DFT results

PBEsol ΔSCF on r2SCAN+rVV10 geometries gives a surface Hf atom (bonded to 3 O and 3 F, and to N of the adsorbate; 2.7 Å below the adsorbate-free surface's top heavy atom) beside intact adsorbed NH3 on a-HfO₂ with F coverage of 6.7 nm⁻² (coverage 0.84 per nm²) (remark: its lab check passed, but had no case like this; one small patch, and a learned potential made the glass; the surface is metastable, as it has a lower form; a bond of the surface opens; less sure for a transition metal in a compound) a XPS chemical shift of Hf 4f7/2 from the substrate component of 0.58 eV.